{"formula": "PuSe₂Cl₄", "sg": "#2", "xc": "HSE06", "calculated band gap [eV]": 0.00}
{"formula": "CaFeVP₄O₁₄", "sg": "#1", "xc": "HSE06", "calculated band gap [eV]": 2.78}
{"formula": "Zr₅O₂N₅", "sg": "#8", "xc": "r2SCAN", "calculated band gap [eV]": 0.00}
{"formula": "Cs₂CaAg₂(SCN)₆·2H₂O", "sg": "#14", "xc": "HSE06", "calculated band gap [eV]": 4.44}
{"formula": "AlIn₃As₄", "sg": "#215", "xc": "GW (G0W0 from r2SCAN)", "calculated band gap [eV]": 1.10}
{"formula": "GaV₆Si", "sg": "#200", "xc": "r2SCAN", "calculated band gap [eV]": 0.00}
{"formula": "InNaK₂Cl₄", "sg": "#10", "xc": "HSE06", "calculated band gap [eV]": 3.89}
{"formula": "HgCs₂GeS₄", "sg": "#5", "xc": "r2SCAN+rVV10", "calculated band gap [eV]": 2.49}